Compound & Symmetry & Method & Mean atomic volume [Å³ per atom] \\
\hline
TiMoCo$_6$ & P$\bar{6}$m2, no. 187 & DFT-PBEsol & 11 \\